First-principles data

According to HSE06 ΔSCF on r2SCAN+rVV10 geometries, a Cl atom (bonded to Al of the surface) of reacted SiMeCl3 (split into CH3Cl2Si (on Al and O) and Cl (on Al)) on bare α-Al2O3(0001) (coverage 0.73 per nm²) (remark: its lab check passed, but had no case like this; other products may be lower) has a Cl 2p3/2 binding energy (referenced to the vacuum level of the adsorbate-free surface, calibrated to one measured line) of 202.97 eV.
According to r2SCAN ΔSCF on r2SCAN+rVV10 geometries, a Cl atom (bonded to Al, and to Si of the surface; one of 2 alike) of intact adsorbed AlMeCl2 on bare Si(100), with buckled dimers (p(2×2)) (coverage 0.85 per nm²) (remark: its lab check passed, but had no case like this; at best metastable, as a reacted form is lower) has a Cl 2p3/2 binding energy (referenced to the vacuum level of the adsorbate-free surface, calibrated to one measured line) of 204.87 eV.
At the RPBE ΔSCF on r2SCAN+rVV10 geometries level, a Cl atom (bonded to Al, and to 2 Mo of the surface) of intact adsorbed AlCl3 on bare Mo(110) (coverage 0.89 per nm²) (remark: its lab check passed, but had no case like this; at best metastable, as a reacted form is lower) shows a Cl 2p3/2 BE (vs. E$_{F}$, one-point calibration to experiment) of 199.32 eV.
At the RPBE ΔSCF on r2SCAN+rVV10 geometries level, a Cl atom (bonded to 3 Ru of the surface; one of 2 alike) of reacted GaCl3 (split into ClGa (on Ru) and 2 × Cl (on Ru)) on (2×2)-O/Ru(0001) (0.25 ML, hcp hollow) (coverage = 0.99/nm2) (remark: its lab check passed, but had no case like this; other products may be lower) shows a Cl 2p3/2 BE (vs. E$_{F}$, one-point calibration to experiment) of 198.70 eV.
According to r2SCAN ΔSCF on r2SCAN+rVV10 geometries, a Cl atom (in Cl4MoO; bonded to Mo, and to Hf of the surface) of reacted MoOCl4 (split into Cl3MoO (on O) and Cl (on Hf)) on non-crystalline HfO$_{2}$ carrying 6.7 OH per nm² of surface (coverage = 0.84/nm2) (remark: its lab check passed, but had no case like this; one small patch, and a learned potential made the glass; other products may be lower) has a Cl 2p3/2 binding energy (referenced to the vacuum level of the adsorbate-free surface, calibrated to one measured line) of 202.82 eV.
At the PBEsol ΔSCF on r2SCAN+rVV10 geometries level, a Cl atom (bonded to Hf; one of 4 alike) of intact adsorbed HfCl4 on (0001)-oriented crystalline SiO$_{2}$ (α-quartz) with 9.7 geminal surface hydroxyls per nm² (coverage = 0.70/nm2) (remark: its lab check passed, but had no case like this) shows a Cl 2p3/2 binding energy (referenced to the vacuum level of the adsorbate-free surface, calibrated to one measured line) of 204.19 eV.
At the RPBE ΔSCF on r2SCAN+rVV10 geometries level, a Cl atom (in Cl3Ge; bonded to Ge, and to Ir of the surface; one of 2 alike) of reacted GeCl4 (split into Cl3Ge (on Ir) and Cl (on Ir)) on pristine iridium (111) substrate (coverage = 0.98/nm2) (remark: its lab check passed, but had no case like this; other products may be lower) shows a Cl 2p3/2 BE (vs. E$_{F}$, one-point calibration to experiment) of 198.59 eV.